Computed values

1. W4GeC [P2/c]: DFT (r2SCAN) density of states within about 0.4 eV of the Fermi energy 0.477 states/eV per atom
2. SrNiPdInSi [Pma2]: AM05 density of states within about 0.4 eV of the Fermi energy 0.585 states/eV per atom
3. monoclinic Rh$_2$Pt$_4$In$_7$Sn [Pm], under uniaxial strain of +1.6% in the [100] direction, other dimensions fixed: r²SCAN+SOC density of states within about 0.4 eV of the Fermi energy 0.488 states/eV per atom
4. tetragonal Mg$_3$CdSn$_2$Se$_6$ [P4mm]: hybrid DFT (HSE06) density of states within about 0.4 eV of the Fermi energy 0.039 states/eV per atom